Computed values

With DFT-PBEsol, we obtain for Li3O4Rh [Cmmm, no. 65] (remark: not the ground state) a magnetization M of 0.24 μB/atom.